1. a single Bi adatom at a B step (with a triangular microfacet) of Ru(0001): transition-state theory on PBEsol (remark: the same calculation in r2SCAN+rVV10 missed its lab check on barriers; only a scale, as the barrier is under 3 kT) rate per path of hopping on the terrace (400 °C) 5.8e+10 s⁻¹
2. one Zn adatom at the triangular-microfaceted B step of the Au(111) surface: transition-state theory on RPBE with r²SCAN+rVV10's prefactor (remark: the same calculation in r2SCAN+rVV10 missed its lab check on barriers) rate per path of hopping on the terrace (25 °C) 4.6e+10 s⁻¹
3. single adatom of Al at a step of type A (square microfacet) on Zr(0001): transition-state theory on r²SCAN+rVV10 with PBEsol's prefactor (remark: this method missed its lab check on barriers; the slab's magnetism may be an artefact) rate per path of hopping on the terrace (25 °C) 7e+09 s⁻¹, rate per path of hopping on the terrace (100 °C) 2.5e+10 s⁻¹, rate per path of hopping on the terrace (250 °C) 1e+11 s⁻¹
4. a single Ag adatom at an A step (with a square microfacet) of Re(0001): transition-state theory on RPBE with r²SCAN+rVV10's prefactor (remark: the same calculation in r2SCAN+rVV10 missed its lab check on barriers) rate per path of hopping on the terrace (25 °C) 4.6e+10 s⁻¹
5. Mn adatom at a close-packed Pt(100) step: transition-state theory on PBEsol with r²SCAN+rVV10's prefactor (remark: the same calculation in r2SCAN+rVV10 missed its lab check on barriers) rate per path of hopping on the terrace (25 °C) 0.00030 s⁻¹, rate per path of hopping on the terrace (100 °C) 0.53 s⁻¹, rate per path of hopping on the terrace (250 °C) 2600 s⁻¹, rate per path of hopping on the terrace (400 °C) 290000 s⁻¹
6. In adatom at a close-packed W(110) step: transition-state theory on PBEsol with r²SCAN+rVV10's prefactor (remark: the same calculation in r2SCAN+rVV10 missed its lab check on barriers) rate per path of hopping on the terrace (25 °C) 8e+07 s⁻¹, rate per path of hopping on the terrace (100 °C) 6.3e+08 s⁻¹, rate per path of hopping on the terrace (250 °C) 6.7e+09 s⁻¹, rate per path of hopping on the terrace (400 °C) 2.5e+10 s⁻¹
7. a single Fe adatom at a close-packed step of Nb(110): transition-state theory on RPBE with PBEsol's prefactor (remark: the same calculation in r2SCAN+rVV10 missed its lab check on barriers; the adatom is metastable, as it's lower once it enters or rearranges the surface; the slab's magnetism may be an artefact) rate per path of hopping on the terrace (25 °C) 2.3e+07 s⁻¹, rate per path of hopping on the terrace (100 °C) 2.2e+08 s⁻¹, rate per path of hopping on the terrace (250 °C) 3e+09 s⁻¹, rate per path of hopping on the terrace (400 °C) 1.3e+10 s⁻¹
8. a single Au adatom at a B step (with a triangular microfacet) of Pd(111): transition-state theory on r²SCAN+rVV10 with PBEsol's prefactor (remark: this method missed its lab check on barriers; the slab's magnetism may be an artefact) rate per path of hopping on the terrace (25 °C) 1.2e+10 s⁻¹, rate per path of hopping on the terrace (100 °C) 3.1e+10 s⁻¹